Q: What does SCAN give for L12 NbIr<sub>3</sub> (+0.75% biaxial strain in the (001) plane)?
A: The N(E) within ~0.2 eV of E<sub>F</sub> is 0.336 states/eV per atom, the ⟨v<sub>F</sub>⟩ is 6.529 10⁵ m/s, the strain energy is 3.466 meV atom⁻¹ and the average of the two in-plane principal stresses (tension taken as positive) is 4.856 GPa.

Task: estimate the PBEsol result for trizinc dinitride (P-3m1).
Answer: N(E) within ~0.2 eV of E<sub>F</sub> 0.035 states/eV per atom